crystal	symmetry	system	theory	remark	result
beta-Si3N4	P63/m	As on N's site, charge 0, on the N site with 3 Si at 1.73 to 1.74 Å	DFT-r2SCAN	-	mean Bader charge per atom for 2 Si atoms lying 3.4 Å from the defect center 3.08 e; Bader charge on a single N atom at 4.0 Å from the defect centre -2.31 e; mean Bader charge per atom for 2 Si atoms lying 4.2 Å from the defect center 3.09 e; Bader charge on a single N atom at 4.8 Å from the defect centre -2.31 e
bare amorphous HfO2	-	reaction [C2H6N]* + HfCl4 → Cl* + [C2H6N]HfCl3* at a full inhibitor layer of (dimethylamino)trimethylsilane (bound by SiMe3(NMe2) → SiC3H9* + C2H6N*; 0.8 per nm²), 1.19 nm² cell	rev-vdW-DF2//r²SCAN+rVV10	not checked against measurements; one patch of a glass that a learned potential made; other bonds change too	net reaction energy with reactants and products at infinite separation -0.28 eV
Ge (Fd-3m) with Tl on 1.56% of the Ge sites (6.8×10²⁰ cm⁻³)	-	periodic array of neutral dopants, at the undoped r2SCAN lattice, no spin-orbit coupling, conduction band edge taken at L	LAK on r²SCAN geometries	not checked against measurements	E_V − E_F (undoped host with the same number of holes in jellium) 0.321 eV
pristine monoclinic ZrO₂(1̄11)	-	C atom (bonded to 2 H, N and C, and to Zr of the surface) of intact adsorbed Hf(NEtMe)4, θ = 0.75 nm⁻²	r²SCAN+rVV10	-	shortest C–H bond 1.10 Å; longest C-H bond distance 1.12 Å; length of the C–N bond 1.47 Å; interatomic distance between bonded C atoms 1.53 Å; d(C–Zr_surf) 2.91 Å; vertical offset Δz from the highest non-H atom of the pre-adsorption surface 1.2 Å
polar Pca21 ZrO₂ containing 6.25 Y atoms per 100 cation sites and 1.56 compensating vacancies per 100 O sites (dopants successively filling adjacent cation sheets normal to [001])	-	no applied stress or strain, modeled with a Zr₃₀Y₂O₆₃ cell	DFT (LDA)	-	mean static dielectric constant at fixed strain 28.9; mean electronic dielectric constant 5.40; static dielectric constant for E ∥ a (long axis), clamped cell 21.9; ε_22^S (static) 28.5; static relative permittivity ε_r along the polar c-axis at constant strain 36.5
methylated amorphous SiO₂ as a model for SiOCH, with 2.8 Si–CH₃ nm⁻² and 1.4 OH nm⁻²	-	reaction O-H* + TiI4 → O-TiI3* + HI, in-plane cell area 1.45 nm², pressure of the gas 10 Pa	transition-state theory on optB88-vdW//r²SCAN+rVV10	r2SCAN+rVV10 missed its lab check on sticking probabilities; one patch of a glass that a learned potential made; the slab may have a lower form	log₁₀ of the net reaction rate per surface site (s⁻¹) at 150 °C, side reactions ignored 2.9; log₁₀ of the net reaction rate per surface site (s⁻¹) at 250 °C, side reactions ignored 2.1; log₁₀ of the net reaction rate per surface site (s⁻¹) at 350 °C, side reactions ignored 1.6; log₁₀ of the net reaction rate per surface site (s⁻¹) at 450 °C, side reactions ignored 1.2
amorphous InGaZnO4 of low density (4.75 g/cm³)	-	In atom (bonded to 5 O at 2.08 to 2.18 Å), defect-free, quenched sample 8	DFT-r2SCAN	such values missed their lab check, which had only other elements; a learned potential made the glass	¹¹⁵In quadrupolar coupling constant C_Q -147 MHz; electric field gradient asymmetry parameter 0.67
Si atom adsorbed on the Al/Co-terminated (110) surface of CoAl	-	-	RPBE//rev-vdW-DF2	the same calculation in rev-vdW-DF2 missed its lab check	formation energy w.r.t. SiH₄(g) + H₂(g) -0.45 eV
gaseous In(allyl)Me2	-	name: (allyl)dimethylindium	ωB97X-D3(BJ)	-	shortest centre–ligand In–C bond distance 2.146 Å; longest center-to-ligand In–C distance 3.191 Å; bond angle ∠(C–In–C) 127 deg; smallest C-In-allyl angle 108 degrees; largest C-In-allyl angle 114 degrees
single Mn atom on suspended single-layer 1H-WS₂ with one V_S in the top face	-	transition-state structure for through-plane migration across the sheet	r²SCAN+rVV10	-	vertical displacement from the sheet midplane, upward positive -0.55 Å; electrons lost by Mn according to Bader charge analysis 0.51 e; Hirshfeld magnetic moment of Mn 1.76 Bohr magnetons; net spin magnetization 1 Bohr magnetons; minimum Mn–W distance 2.18 Å; minimum Mn–S distance 2.18 Å
bond-breaking attack by aqueous F⁻, with NH₄⁺ present, on the Si–O bond of the low-k SiOCH model cluster Si(CH₃)(OH)₂–OSiH₃	-	associative mechanism, 3 additional explicit waters, preformed etchant complex at 1 mol/L	PBE0-D3(BJ)/SMD//B3LYP-D4	this method missed its lab check; the change with temperature is unreliable	log10 k (Eyring, per bond, k in s⁻¹, 80 °C, 1 M preassociated etchant) 1.5
the gas-phase reaction Nb(NtBu)(NMe2)3 → Nb(NtBu)(NMe2)2 + NMe2	-	-	a collision-limit estimate on ωB97M(2)//PBE0-D3(BJ)	not checked against measurements	upper bound on log10(k∞/s⁻¹) at 200 °C -18.5; upper bound on log10(k∞/s⁻¹) at 300 °C -11.6; upper bound on log10(k∞/s⁻¹) at 400 °C -6.9